First-principles data

r2SCAN predicts that the (0001) surface of Mg4PdAu3 (space group R-3m) (ending in half a plane of Au over Mg, Au and Mg) has a direction-averaged surface stress (tensile positive) of 1.0 N/m.
r2SCAN predicts that a (101)-oriented surface of ytterbium rhodium silicide (YbRh2Si2) (space group I4/mmm) (terminated by half a plane of Yb, with Rh beneath) has a direction-averaged surface stress (tensile positive) of 0.7 N/m.
r2SCAN gives a (001)-oriented surface of Ni2Mg2La (space group C2/m) (Mg-terminated, with Ni beneath) a direction-averaged surface stress (tensile positive) of 0.6 N/m.
r²SCAN+rVV10 predicts that a (010)-oriented surface of Mn3Sb4N4H10O2S8 (space group P-1) (Mn-terminated, with HS beneath) has a direction-averaged surface stress (tensile positive) of -1.1 N/m.
r2SCAN gives a (11-20)-oriented surface of AlAuS2 (space group P63/mmc) (AlAuS2-terminated, with AlAuS2 beneath) a direction-averaged surface stress (tensile positive) of 0.6 N/m.
r2SCAN gives a (101)-oriented surface of MnLa2BaS5 (space group I4/mcm) (terminated by half a plane of S, with S and La beneath) a direction-averaged surface stress (tensile positive) of 0.1 N/m.
r2SCAN gives the (001) surface of Sr6Cr2RuO12 (space group C2/m) (ending in 3 O over 3 Sr) a direction-averaged surface stress (tensile positive) of 0.9 N/m.
r2SCAN predicts that a (110)-oriented surface of Fe2Sr3O8 (space group C2/m) (terminated by half a plane of Sr, with Sr and O beneath) has a direction-averaged surface stress (tensile positive) of 0.1 N/m.